Simulation summary

crystal	case	method	remark	result
amorphous InGaO_x (In/Ga = 2/1)	O atom (bonded to 1 In and 3 Ga at 1.89 to 2.16 Å), quenched structure 4, no defects	DFT-r2SCAN	such values missed their lab check; a learned potential made the glass	oxygen-17 quadrupolar coupling C_Q 2.68 MHz; quadrupolar asymmetry parameter ηQ 0.47
interstitial O near the Al₂O₃/Ge(001) interface	1.5 Å into the Ge from interface 2, the lower (001) face of Ge against Al2O3, bonded to 2 Ge at charge 0, bonded to 1 Al + 2 Ge at charge -2	DFT-r2SCAN	one site in one model; shallow levels aren't counted	defect charge stable across the Ge bandgap 0.00 e